Computed values

[DFT (r2SCAN)] K6O2Se (P-31m) (remark: without LO-TO splitting): highest phonon wavenumber at q = 0 (without LO–TO splitting) = 303 cm^-1
[DFT (r2SCAN)] ScIn2N3 (Immm) (remark: without LO-TO splitting): highest phonon wavenumber at q = 0 (without LO–TO splitting) = 534 cm^-1